The band of the antisymmetric deformation of CH3 bonded to Si (2 modes per cell) at the reacting site after the step SiH3CH3(g) → SiH2CH3* + H* (at two bonded surface atoms (bare Ge and bare Ge)) on Si(110) slab with H atoms on the remaining surface sites (cell covering 1.3 square nanometres) was studied in r²SCAN+rVV10 (remark: not checked against measurements; the product may have lower forms), where its infrared intensity (per cell, field normal to the surface) equals 0.9 km/mol.